First-principles data

SOGGA11 gives ordered Sc0.5Al0.5N (P4/nmm, #129) an E_form of -1.5 eV atom⁻¹. GAM gives TiAlO3 (R-3, #148) (+1% equibiaxial strain in (0001)) an average DOS within approximately ±0.2 eV of the Fermi level of 0.442 states/eV per atom, an electron spin polarization in an energy window around EF of 100 % and a largest local spin magnetic moment μ_spin of 0.890 μB. PET-MAD-S 1.6 (machine-learned potential) predicts that CsAuBr6 (R-3, #148) has a cell volume per atom of 33 Å³/atom. SevenNet-l3i5 (machine-learned potential) gives hafnon (HfSiO4) (+1.5% [001] uniaxial strain, lateral dimensions fixed) a lowest Γ-point phonon frequency excluding acoustic modes (imaginary reported as negative) of 130.2 cm^-1. DFT (PBEsol) gives ordered LaAl0.5Ga0.5 (C2, #5) a computed energy gap of 0.0 eV. DFT (r2SCAN) predicts that TaPtZn2 (P4mm, #99) has a ρ0λ within the basal plane of 18.50 10⁻¹⁶ Ω m² and a ρλ along the c-axis of 14.82 10⁻¹⁶ Ω m². optB88-vdW predicts that Ga2IClBr4 (P1, #1) has a hole conductivity effective mass (directional harmonic mean) of 1.163 mₑ. r2SCAN+rVV10 predicts that beta-Sn (I4_1/amd, #141) has an average DOS within approximately ±0.2 eV of the Fermi level of 0.435 states/eV per atom, a Fermi velocity averaged over the Fermi surface of 13.39 10⁵ m/s, a polarization-averaged intraband plasma energy of 9.100 eV, an ab-plane unscreened plasma frequency of 9.324 eV, a bare c-axis plasma frequency ωp,c of 8.635 eV and a ρ0λ averaged over transport directions of 8.725 10⁻¹⁶ Ω m². DFT (PBEsol) predicts that InAlBP3 (Cm) (+2.4% uniaxial strain along [010]) has a distance from Al to its farthest first-shell neighbor of 2.370 Å and a mean strain normal to the load axis of -0.463 %. PET-OMat-S (machine-learned potential) gives Sc3SbSe2 (Immm) (at 0.5 GPa) a lowest Γ-point phonon frequency excluding acoustic modes (imaginary reported as negative) of 66.46 cm^-1. DFT (PBEsol) gives Ga2SiS (I-42d) (+2% uniaxial strain along [100], other dimensions held) a lowest Γ-point phonon frequency excluding acoustic modes (imaginary reported as negative) of 78.85 cm^-1. DFT (PBEsol) predicts that CuTaGe (I4/mmm, #139) has a polycrystalline transverse sound velocity of 2.598 km s⁻¹ and a Debye temperature from elastic constants of 355.8 K. SCAN+rVV10 gives PoAlGaSe4 (I-4, #82) an E_form of -0.6 eV atom⁻¹. DFT (r2SCAN) gives BaCrNiAs2 (I-4m2, #119) (+2.4% equibiaxial strain in (100)) (remark: doubtful; without LO-TO splitting) a highest optical phonon frequency at Γ of 276 cm^-1. PET-OMAD-S (machine-learned potential) gives TiGe3C4 (P3m1, #156) an elastic stiffness constant C44 of 60.34 GPa, a Poisson's ratio from the Hill-averaged bulk and shear moduli of 0.271, an isotropic aggregate VP of 7.437 km s⁻¹, a polycrystalline transverse sound velocity of 4.171 km s⁻¹ and a Debye temperature from elastic constants of 600.5 K. DFT (PBEsol) predicts that RbCdCl3 (P6_3/mmc, #194) (-0.75% equibiaxial strain in (10-10)) has an E_strain of 0.347 meV atom⁻¹ and a mean in-plane stress (negative in compression) of -0.265 GPa.